ordered Hf0.5Zr0.5O2 (space group Pc), Pt at the Hf position (Pt_Hf), total magnetic moment 1 μB for q = +1 and 0 μB for q = 0 / HISS (remark: the host also self-traps holes; such barriers missed their lab check, and real ones can be far lower) / Marcus barrier for hole capture in charge state 0: 0.02 eV
perovskite-phase SrHfO3 with 1 gallium substituted for hafnium and 1 hydrogen interstitial for every 8 formula units, most stable configuration found, fully relaxed, P1 symmetry, pseudocubic a ≤ b ≤ c, clamped single-domain values at 0 K / DFT-PBEsol (remark: the same calculation in r2SCAN+rVV10 missed its lab check) / min. principal dielectric constant (static): 24.9 / median eigenvalue of the static permittivity tensor εs: 27.3 / largest principal static dielectric constant: 34.2
amorphous SiO2 with 4.1 OH/nm², tetrakis(tert-butoxo)hafnium adsorbed on a full inhibitor layer of acetic acid (bound by AcOH + OH* → C2H3O2* + H2O; 3.4 per nm²), 1.45 nm² of surface per supercell / transition-state theory on r2SCAN+rVV10 (remark: not checked against measurements; one patch of a glass that a learned potential made; the slab has a lower form; with estimated vibrations) / Arrhenius E_des for intact molecular desorption at 250 °C: 1.18 eV / log10 of the attempt frequency for molecular desorption in s⁻¹ at 250 °C: 22.8 / 150 °C rate constant for desorption as the intact molecule, as log10(k/s⁻¹): 8.8 / 250 °C rate constant for desorption as the intact molecule, as log10(k/s⁻¹): 11.5
AlN(10-10) from a bare start, with 4.3 N per nm² substituted, each by 3 F, periodic surface cell, 0.93 nm² in area / r2SCAN+rVV10 (remark: a rebuilt layer, which a real surface needn't reach) / broken backbonds per supercell: 1
Al + Sb system (two neutral atoms in free space), lowest-energy state found, with respect to the isolated atoms / scalar-relativistic Hartree-Fock (remark: not checked against measurements) / interatomic potential at 0.6 Å: 742.3 eV / interatomic potential at 0.7 Å: 463.5 eV / interatomic potential at 0.8 Å: 285.4 eV / interatomic potential at 0.9 Å: 176.8 eV / interatomic potential at 1 Å: 112.6 eV / interatomic potential at 1.1 Å: 74.24 eV
amorphous In-Ga-Zn oxide (In:Ga:Zn = 3:1:1), O atom (bonded to 3 In and 1 Ga at 2.01 to 2.27 Å), defect-free, quenched sample 3 / HSE06 on r2SCAN geometries (remark: such values missed their lab check; a learned potential made the glass) / ¹⁷O C_Q: 2.90 MHz
hydroxyl-covered (0001) face of alpha-Al2O3 bearing 15.3 bridged OH groups per square nanometre, Al atom (bonded to C, and to 2 O of the surface) of intact adsorbed AlMe, adsorbed at a surface density of 0.73 × 10¹⁴ per cm² / PBEsol ΔSCF on r2SCAN+rVV10 geometries (remark: its lab check passed, but had no case like this; at best metastable, as a reacted form is lower; a bond of the surface opens) / Al 2p3/2 binding energy shift relative to the substrate peak: -1.16 eV
nickel monoaluminide (NiAl) (space group Pm-3m), Zr diffusion via vacancies, Al-site substitutional–vacancy pair, vacancy also on the Al site / DFT-r2SCAN (remark: not checked against measurements; an upper bound; activation energies built on it missed their lab check) / migration energy for three-dimensional diffusion: 2.31 eV / highest saddle-point energy for solute jumps, relative to the most stable solute–vacancy pair: 1.09 eV
Si-doped polar orthorhombic (Pca2_1) ZrO2 with Si on 6.25% of the cation sites and uncompensated vacancies on 1.56% of the O sites, unstressed, one Zr30Si2O63 special quasi-random structure, single-domain, long axis labelled 1, positive 3 along the polarization relative to the fluorite parent phase / DFT-PBEsol (remark: not checked against measurements) / d33 piezoelectric coefficient: -3.0 pm/V / d31 piezoelectric coefficient: -2.7 pm/V / d32 piezoelectric coefficient: -1.8 pm/V / d15 piezoelectric coefficient: -3.9 pm/V / d24 piezoelectric coefficient: 12.0 pm/V / substrate-clamped piezoelectric response d33,f along c: -4.40 pm/V
cubic diindium trioxide, Be at the In position (Be_In), In site (6 × O, 2.13–2.23 Å), q = -1 / DFT-r2SCAN / mean Bader charge on 2 In atoms at 3.4 Å from the defect centre: 1.92 e / O Bader charge (one atom, 3.4 Å from the defect center): -1.29 e / In Bader charge (one atom, 3.5 Å from the defect center): 1.92 e / O Bader charge (one atom, 3.5 Å from the defect center): -1.29 e / mean Bader charge on 2 In atoms at 4.1 Å from the defect centre: 1.94 e / In Bader charge (one atom, 4.4 Å from the defect center): 1.92 e
single N-for-O substitution in an amorphous oxide with cation composition In:Ga:Zn = 2:2:1, at an O site with original In–O bond lengths of 2.04, 2.06 and 2.07 Å / DFT-r2SCAN (remark: a learned potential made the glass; not checked against measurements, and a related check on crystals missed; a single hole may be bound too weakly; one site in one model) / effective U parameter (correlation energy): 0.26 eV
NH3(ads) on bare β-phase Si3N4(0001), 0.67 intact molecules per nm² / RPA@PBEsol//r2SCAN+rVV10 (remark: not checked against measurements; the surface is metastable, as it has a lower form) / electronic adsorption energy ΔE_ads, exothermic negative: -2.72 eV
wurtzite AlN with Yb on 8.33% of the cation sites, stress-free, one quasi-random Al44Yb4N48 cell, uniform polarization reversal through the layered hexagonal structure / HSE06 on r2SCAN+rVV10 geometries (remark: not checked against measurements) / ΔEsw (switching barrier): 206.7 meV per formula unit
dissociation of adsorbed CH3CH2CH2CH3 into CH3CH2CH2CH2* and H* on Al-terminated Al3Ti(110) / harmonic transition-state theory on optB88-vdW//rev-vdW-DF2 (remark: the same calculation in rev-vdW-DF2 missed its lab check on barriers) / lg(k_fwd/s⁻¹) at 200 °C: -4.4 / lg(k_fwd/s⁻¹) at 300 °C: -1.6 / lg(k_fwd/s⁻¹) at 400 °C: 0.4 / 300 °C reverse rate constant per site at unit coverages, log10(k/s⁻¹): 3.2 / log10 of the reaction probability per gas-surface collision at 300 °C: -13.5
Al2O3/4H-SiC(0001), O atom (bonded to 1 Si at 1.65 Å and 1 Al at 1.93 Å with an angle of 124°; 0.9 Å into the amorphous Al2O3 from the interface at the Si face (0001) of 4H-SiC) in a stack / HSE06 ΔSCF (remark: atoms' shifts narrowly missed their lab check; one small model of the interface) / O 1s binding energy shift relative to the average inside the amorphous Al2O3: -1.52 eV
the reaction CH3C* → CH2C* + H* on Al-terminated Al3Ta(110) / harmonic transition-state theory on optB88-vdW//rev-vdW-DF2 (remark: the same calculation in rev-vdW-DF2 missed its lab check on barriers) / lg(k_fwd/s⁻¹) at 200 °C: 1.2 / lg(k_fwd/s⁻¹) at 300 °C: 3.2 / lg(k_fwd/s⁻¹) at 400 °C: 4.6 / 300 °C reverse rate constant per site at unit coverages, log10(k/s⁻¹): 7.0
an isolated pair of neutral Sn and Ir atoms, lowest electronic state found, relative to the separate atoms / scalar-relativistic MP2 (remark: not checked against measurements) / interatomic potential at 0.9 Å: 480.7 eV / interatomic potential at 1 Å: 304.2 eV
Pt(PF3)(a) → Pt(a) + PF3(a) on the Si-terminated PtSi(011) slab (bulk axes b < a < c) / rev-vdW-DF2 (remark: this method missed its lab check) / activation energy from the adsorbed reactant: 1.55 eV
free-standing rutile (P42/mnm) TiO2(110) slab with 4 cation layers, 2 by 1 cell, each surface having taken up 5 H2O for every 38 Å² / r2SCAN+rVV10 (remark: not checked against measurements; some molecules are loosely bound and turn easily; sensitive to the arrangement of H; the k-mesh can miss a band edge) / electron affinity from the bulk CBM, averaged over both surfaces: 4.44 eV
gaseous C6F5, name: pentafluorophenyl radical / ωB97M-V//ωB97X-D3(BJ) / adiabatic electron affinity (EA_a): 3.22 eV
gaseous WO2 / PBE0-D3(BJ) / total dipole moment: 3.60 D / highest occupied molecular orbital (HOMO) energy: -6.95 eV / theoretical frontier orbital energy gap: 3.68 eV / ZPE: 14.7 kJ mol⁻¹ / standard molar entropy at 298 K: 273 J/(mol K) / strongest infrared absorption peak, harmonic wavenumber: 1029 cm-1
gas-phase reaction SiF3Br → SiF3 + Br / a collision-limit estimate on CCSD(T)//PBE0-D3(BJ) (remark: not checked against measurements) / log10(k∞,max/s⁻¹) at 200 °C: -28.7 / log10(k∞,max/s⁻¹) at 300 °C: -20.8 / log10(k∞,max/s⁻¹) at 400 °C: -15.2
fluorine-terminated m-HfO2(-111) with a F surface density of 18.3 nm⁻², ligand transfer F* + BCl3 → Cl* + BFCl2, which hands Cl to a top Hf atom (originally bonded to 5 F and 3 O; already with 1 Cl in place of as many F), periodic surface cell, 1.31 nm² in area / RPBE//r2SCAN+rVV10 (remark: r2SCAN+rVV10 missed its lab check on barriers; a lower path may exist; a surface atom is also pulled from its site; the starting surface has a lower form; the surface is metastable, as it has a lower form) / ΔE‡ relative to the adsorbed state: 0.42 eV / energy of the transition state relative to the isolated reactants: 0.77 eV / activation energy of the reverse reaction, measured from the adsorbed products: 0.95 eV / effective activation energy Ea,eff (largest uphill climb from any state to a later one, desorption included): 0.77 eV
N on O's site in amorphous In-Ga-Zn oxide (In:Ga:Zn = 1:4:1), at an O site originally bonded to Ga at 1.91 Å, Zn at 1.92 Å, In at 2.44 Å, Fermi level at the conduction band minimum, against ½N2 and ½O2 / DFT-HSE06 (remark: a learned potential made the glass; not checked against measurements, and a related check on crystals missed; a single hole may be bound too weakly; one site in one model) / E^f (q = 0): 4.36 eV
am-InGaZnO4, O atom (bonded to 1 In, 1 Ga and 1 Zn; 2.95 Å from the defect) at an O vacancy (charge +2; the missing O was bonded to 3 In and 1 Zn; nearest metals In at 2.1 Å, Zn at 2.2 Å, In at 2.4 Å, In at 2.9 Å and Ga at 3.0 Å) / DFT-r2SCAN (remark: not checked against measurements; a learned potential made the glass; without the cell's charged background, about 0.2 eV higher per unit of positive charge; with the core hole its sign may differ) / initial-state chemical shift of the O 1s binding energy from its mean in the defect-free film: 0.23 eV / initial-state O 1s core-level binding energy shift relative to the same atom in the defect-free structure: 0.21 eV
α-AlF3(01-12) at its fivefold site, reaction Al* + 3 F* + Zn(C2H5)2(g) → Al vacancy + AlF2(C2H5)(g) + ZnF(C2H5)(g) at a top Al atom (originally bonded to 5 F), 1.92 nm² cell / rev-vdW-DF2//r2SCAN+rVV10 (remark: r2SCAN+rVV10 missed its lab check on which materials etch) / overall reaction energy per atom removed: 5.25 eV
polar orthorhombic (Pca21) ZrO2 with Sn on 12.5% of the cation sites, stress-free, one quasi-random Zr28Sn4O64 cell, lowest unconstrained path found for polarization reversal in 32 formula units / DFT-r2SCAN (remark: not checked against measurements; the saddle is unconfirmed) / ΔEsw (switching barrier): 24.9 meV per formula unit
amorphous 3:1:2 indium-gallium-zinc oxide, In atom (neighbours O at 2.10, 2.10, 2.10, 2.13 and 2.24 Å; nearest metal Zn at 3.10 Å; 4.71 Å from the defect) at an O vacancy (charge +1; the missing O was bonded to 2 In and 1 Ga; nearest metals Ga at 1.7 Å, In at 2.1 Å, In at 2.4 Å, Ga at 3.4 Å and Zn at 3.5 Å) / LAK on r2SCAN geometries (remark: a learned potential made the glass; this form is never the stable one in HSE06) / atomic s spin population ρs in the PAW sphere: 0.004 electrons / α minus β p-electron population in the atom's PAW sphere: 0.004 electrons / d-projected spin population within the atomic PAW sphere: 0.001 electrons
bare Cu(111), ethanethiol adsorbed, 0.88 nm² cell / rev-vdW-DF2//r2SCAN+rVV10 (remark: this method missed its lab check on desorption) / molecular adsorption energy, E(surface + molecule) − E(surface) − E(molecule): -0.74 eV
moly disilicide (MoSi2) (space group I4/mmm), unsupported (001) film with a thickness of 3.13 nm, made, [010] transport at 300 K, 24 atomic layers, two Si-terminated surfaces with an as-cut outer Si–Mo interlayer distance of 1.29 Å / PBEsol on rescaled r2SCAN geometries (remark: not checked against measurements) / G_ball/W (ΔEF = -0.2 eV): 8.17 G₀/nm / G_ball/W (ΔEF = -0.1 eV): 6.58 G₀/nm / G_ball/W (ΔEF = +0.1 eV): 8.12 G₀/nm / G_ball/W (ΔEF = +0.2 eV): 8.98 G₀/nm
silicon (111), monolayer hydrogen-terminated (one H per top Si atom), after 0.9 H per nm² are replaced by bromine, reaction H(surface) + 1/2 Br2(g) → Br(surface) + 1/2 H2(g), periodic surface cell, 1.15 nm² in area / rev-vdW-DF2//r2SCAN+rVV10 (remark: r2SCAN+rVV10 missed its lab check on metals) / mean reaction energy between zero coverage and this coverage: -1.40 eV
magnesium monoxide (MgO) (space group Fm-3m), [111] tensile deformation with full transverse and shear relaxation / RPBE / σ_true at 15% tensile strain: 40.6 GPa